DFT results

The reaction O-HfCl3* + tBuOH → O-HfCl2(OtBu)* + HCl (co-reactant's ligand exchange; following O-H* + HfCl4 → O-HfCl3* + HCl; the grafted Hf is bonded to one O and one OH of the surface) on OH-terminated α-cristobalite SiO2(101), 4.9 single SiOH/nm² (surface cell area 1.63 nm²) was studied in r²SCAN+rVV10, where its ΔZPE‡ (transition state minus adsorbed state) equals -0.08 eV, its ZPE(TS) − ZPE(separated reactants) equals -0.08 eV, its ZPE correction to the adsorption energy of the unreacted adsorbed state equals 0.00 eV and its zero-point energy correction to the reaction energy from the separated reactants to the separated products equals -0.16 eV.
Within r²SCAN+rVV10, the etch step (*Si)2(*SiH)Si(OH) + H2O(g) + H2O(g) → (*Si)2Si(OH)2 + *SiH2 + H2O(g) (H2O breaking the Si-Si dimer bond, with a second H2O as the proton's relay) on one-OH-one-H-per-dimer Si(100)-(2×1) with all OH on the same side of the row (surface unit cell of 1.18 nm²) is found to have a zero-point energy correction to the activation barrier, relative to the adsorbed state of -0.09 eV, a ΔZPE of the transition state relative to the separated reactants of 0.11 eV, a ZPE correction to the coadsorption energy of the two reactant molecules before reaction of 0.21 eV and a zero-point energy correction to the reaction energy, from separated reactants to separated products of 0.01 eV.
The reaction SnH3* + H* → SnH2* + H2(g) (elimination from an adsorbed fragment; the group's H leaves with the other site's H) at the two atoms of one dimer (Ge-SnH3 and Ge-H) on otherwise saturated H/Si(001)-(2×1) surface (2.36 nm² surface cell) was studied in r²SCAN+rVV10, where its zero-point correction to the activation barrier equals -0.07 eV.
The etch step *HfCl + HCl(g) → *HfCl-Cl + H (on 1 O) (HCl splitting its H-Cl bond; once the site has reacted with 1 HCl) on unmodified (001) face of monoclinic-phase HfO2 (surface unit cell of 1.06 nm²) was studied in r²SCAN+rVV10 (remark: the surface is metastable, as it has a lower form), where its zero-point energy correction to the activation barrier, relative to the adsorbed state equals -0.04 eV, its ΔZPE of the transition state relative to the separated reactants equals 0.01 eV, its ZPE correction to the adsorption energy before reaction equals 0.05 eV and its zero-point energy correction to the reaction energy, from separated reactants to product equals 0.15 eV.
The reaction O-H* + O-HfCl3* → (O)2HfCl2* + HCl (later ligand exchange; following O-H* + HfCl4 → O-HfCl3* + HCl; the grafted Hf is bonded to one O and two OH of the surface) on hydroxyl-terminated α-Al2O3(0001), 15.3 bridging OH per nm² (surface cell area 1.37 nm²) was studied in r²SCAN+rVV10, where its zero-point correction to the activation barrier equals -0.10 eV and its difference in zero-point energy between the separated products and the reactant state (products minus reactant) equals -0.14 eV.
The ligand transfer F* + Hhfac → hfac* + HF, which hands hfac to a top Hf atom (originally bonded to 6 F) on amorphous-state HfF4 (surface unit cell of 1.39 nm²) was studied in r²SCAN+rVV10 (remark: one site of one small amorphous model; the saddle may be that of another motion), where its zero-point energy correction to the activation barrier, relative to the adsorbed state equals -0.07 eV and its ΔZPE of the transition state relative to the separated reactants equals -0.06 eV.
Within r²SCAN+rVV10, the reaction Ge-H* + Sn(NMe2)4 → Ge-Sn(NMe2)3* + HNMe2 (ligand exchange on a hydrogen-ended surface) on dimerized Ge(100)-(2×1), θ(H) = 1 ML, one H on every dimer atom (surface cell area 1.28 nm²) is found to have a ΔZPE‡ (transition state minus adsorbed state) of -0.03 eV, a ZPE(TS) − ZPE(separated reactants) of -0.02 eV, a ZPE correction to the adsorption energy of the unreacted adsorbed state of 0.01 eV and a zero-point energy correction to the reaction energy from the separated reactants to the separated products of 0.10 eV.
Within r²SCAN+rVV10, the etch step (*N)2(*NH)Si(NH2) + HF(g) → (*N)(*NH)SiF(NH2) + *NH (HF breaking the Si-N back bond (to *N)) on β-Si3N4(0001) with 6.0 NH2 and 6.0 NH per nm² (1.50 nm² cell) is found to have a zero-point energy correction to the activation barrier, relative to the adsorbed state of -0.01 eV, a ΔZPE of the transition state relative to the separated reactants of 0.07 eV and a ZPE correction to the adsorption energy before reaction of 0.08 eV.
The reaction SiHCl3(g) → SiHCl2* + Cl* (dissociative adsorption; SiHCl2 goes to the C atom and Cl to the Si atom) at two bonded surface atoms (bare Si and bare C) on otherwise H-terminated 4H-SiC(11-20) (surface cell area 1.07 nm²) was studied in r²SCAN+rVV10, where its ΔZPE‡ (transition state minus adsorbed state) equals 0.00 eV, its ZPE(TS) − ZPE(separated reactants) equals 0.02 eV, its ZPE correction to the adsorption energy of the unreacted adsorbed state equals 0.02 eV and its zero-point energy correction to the reaction energy from the separated reactants to the product equals 0.08 eV.